DFT results

According to PBEsol+DMFT, the (11-20) surface plane of rhombohedral Ta2RuNiSi2 (tantalum ruthenium nickel silicide) (space group No. 160) (4.1 Å film) has a largest long-lived d-shell local moment in the paramagnetic state of 0.053 μB and a maximum instantaneous local moment of a d shell of 1.501 μB.